First-principles data

| compound | space group | system | method | cell parameter a [angstrom] | b [angstrom] | lattice parameter c [angstrom] | average nearest-neighbor distance at the 12-coordinate dopant site [angstrom] | volumetric strain based on volume per atom [%] |
|---|---|---|---|---|---|---|---|---|
| orthorhombic Fe3Ni11PdPt | Pmm2 | Ru(Fe) defect (site 1 of 3), 1 of 6 replaced | r2SCAN | 3.588 | 7.147 | 7.190 | 2.565 | 0.830 |